First-principles data

Task: estimate the B3LYP-D4/C-PCM result for the aqueous cleavage of the Si-Si bond of SiH(OSiH3)2-SiH3 (a cluster model of silicon's native oxide) by acid hydrolysis with H3O⁺ (3 further explicit waters, etchant at 1 mol/L, direct path with no adduct) (remark: this method missed its lab check; probably too high, as the hydronium must stay beside the bond).
Answer: Gibbs free energy increase at 25 °C between the two points that define the ωB97M-V barrier 174.1 kJ/mol

Q: What does r²SCAN+rVV10 on rev-vdW-DF2 geometries give for an ordered monolayer of the thiol C12H23F3S (R-SH → RS* + ½ H2, R = 12,12,12-trifluorododecyl) on bare NiAl(110) surface (remark: not checked against measurements; a small difference, which magnifies errors)?
A: The energy change per molecule added on taking the packing density from 2.89 to 3.46 per nm² (negative if energy is released) is -1.9 eV and the energy change per molecule added on taking the packing density from 3.46 to 4.33 per nm² (negative if energy is released) is -2.1 eV.

Q: What does ωB97M-V/SMD//B3LYP-D4 give for the second transition state in the aqueous cleavage of the Si-O bond of Si(OH)3-OAs(OH)2 (a cluster model of arsenic-doped oxide) by water (helped by NH3) (3 further explicit waters, etchant at 1 mol/L, associative path; at this point: Si-O breaks)?
A: The Si-O Wiberg bond order (bond to the leaving group) is 0.30, the IAO atomic charge at the Si centre is 1.86 e and the leaving-oxygen IAO charge is -0.97 e.

Task: estimate the RPBE//rev-vdW-DF2 result for the reaction Ni(CH2CHCH2)(Cp)* → Ni(CH2CHCH2)* + (Cp)* on Si-terminated NiSi2(111) precovered with 2.6 N(CH3)2 per nm² (1.15 nm² cell).
Answer: transition-state energy relative to the gas-phase reactant 1.30 eV

Q: What does PBE0-D3(BJ)/SMD//B3LYP-D4 give for Si–O bond cleavage in Si(OH)₃-OAl(OH)₂(H₂O) (aluminum silicate cluster model) by HF with H₃O⁺ in aqueous solution (associative mechanism, 3 additional explicit waters, preformed etchant complex at 1 mol/L) (remark: this method missed its lab check; includes the metal's uptake of water; the metal may hold too few waters; forms with a further bridge, which can be much lower, were left out)?
A: The Gibbs free energy of association of the separated reactants into the reactant complex at 25 °C is -56.9 kJ/mol, the Gibbs energy of activation Δ‡G for TS1 measured from the isolated reactants (formation of the Si-F bond, 25 °C) is -1.3 kJ/mol, the free energy of intermediate 1 (adduct) at 25 °C with respect to the separated reactants is -11.7 kJ/mol, the Gibbs free energy of TS2 (2 H transfers) relative to the separated reactants at 25 °C is -1.7 kJ/mol, the ΔG of the second intermediate vs. separated reactants (adduct, 25 °C) is -31.6 kJ/mol and the Gibbs free energy of TS3 (Si-O bond cleavage) relative to the separated reactants at 25 °C is -4.8 kJ/mol.

Task: estimate the transition-state theory on r²SCAN+rVV10 result for isolated W(ads) on biaxially strained Cu(110) (ε = −1.5%, compressive) (remark: not checked against measurements; the adatom is metastable, as it's lower once it enters or rearranges the surface; the adatom is partly embedded, or the surface buckles under it; the prefactor is assumed, and may be tenfold off).
Answer: single-path hopping rate in the most favorable direction at 25 °C 5e+08 s⁻¹, single-path hopping rate in the most favorable direction at 100 °C 3.3e+09 s⁻¹, single-path hopping rate in the most favorable direction at 250 °C 2.8e+10 s⁻¹ and single-path hopping rate in the most favorable direction at 400 °C 9.3e+10 s⁻¹

Q: What does HSE06 + one-dimensional multiphonon theory give for a defect pair of a C substitutional on O and a Si substitutional on Hf (CO–SiHf) in monoclinic HfO₂ (4-coordinate O site, mean O–Hf bond length 2.20 Å, spin-only moments 1 μB (charge +1) and 0 μB (charge 0)) (remark: it has rearranged away from the named sites; one charge is never the lowest (negative U); other routes probably dominate; such values missed their lab check badly, and real capture can be far faster)?
A: The direct multiphonon-emission cross section for conduction-band electron capture at 300 K, q = +1 is 5.3e-18 cm², the direct multiphonon-emission cross section for conduction-band electron capture at 150 K, q = +1 is 3e-18 cm², the direct multiphonon-emission cross section for conduction-band electron capture at 450 K, q = +1 is 1.1e-17 cm², the nonradiative electron capture coefficient at 300 K, direct multiphonon emission, for a center initially in charge state +1 is 4.9e-11 cm³/s and the thermal activation energy of σ_n near 300 K, electron capture at q = +1 is 0.04 eV.

Q: What does HSE06-D3(BJ) on r²SCAN+rVV10 geometries give for single Se atom on free-standing 1L h-BN with a four-atom vacancy of one B plus its three first neighbours (at the TS for diffusion through the layer) (remark: bonds of the sheet break open)?
A: The calculated HOMO–LUMO gap at the Γ point in a periodic sheet of 68 atoms is 4.12 eV.

Task: estimate the rev-vdW-DF2 with HSE06 band edges result for a Sr substitutional on Sb (SrSb) in stibnite Sb₂S₃ in Pnma (4c site, 6 sulfur neighbours, average distance 2.84 Å, chemical potentials fixed at the pure-element values) (remark: not checked against measurements).
Answer: formation energy ΔE_f with the Fermi level at the center of the bandgap -3.81 eV and most stable charge state with the Fermi level at midgap -1 e

Q: What does r²SCAN on HSE06 geometries give for a Hg substitutional on Si (HgSi) in 4H-SiC (4H polytype, charge +1, spin 3/2, on the hexagonal site of Si, about C3v symmetry, nucleus: Si with 4 C at 1.88 to 1.89 Å, 3.36 Å from the atom with the most spin, mean of 3 alike) (remark: the isotropic part lacks core polarization)?
A: The ²⁹Si a_iso is 1.57 MHz and the axial component b of the ²⁹Si hyperfine tensor (A∥ = a + 2b) is -0.13 MHz.

Task: estimate the TASK on r²SCAN+rVV10 geometries result for a shorted thin-film capacitor of wurtzite-structured Al₀.₆₇Sc₀.₃₃N(0001) with Ti-terminated TiN(111) as top and bottom electrodes (8 cation planes thick, ordered alloy with zigzag chains of the rarer cation, rock-salt TiN strained to fit the film, single domain, with Y in place of all the outermost cations at its top interface) (remark: not checked against measurements; the electrode is strained by up to 5.6%; an interface reacted; carriers spilled into the film in r2SCAN+rVV10, so barriers and fields reflect a pinned band edge, not the interface; such voltages were far off in lab checks, mostly with the wrong sign).
Answer: built-in bias V_bi (TE minus BE electron barrier, D = 0) -1.21 V

Task: estimate the rev-vdW-DF2 with HSE06 band edges result for a vanadium substitutional on B in cubic BAs (μ_i = μ_i(pure element) for every species) (remark: not checked against measurements).
Answer: formation energy ΔE_f with the Fermi level at the center of the bandgap 2.92 eV and most stable charge state with the Fermi level at midgap 0.00 e